Computed values

| formula | space group | functional | result |
|---|---|---|---|
| Sc3Si2 | P4/mbm | r2SCAN | atomic volume 19 Å³ per atom |
| AlZr4N3 | P63/mmc | r2SCAN | E_f -1.6 eV atom⁻¹ |
| Zn2TeSe | P3m1 | r2SCAN+rVV10 | E_f -0.6 eV atom⁻¹ |
| MnAl2Si | P63/mmc | r2SCAN+rVV10 | net magnetic moment μ 0.0 μB per atom |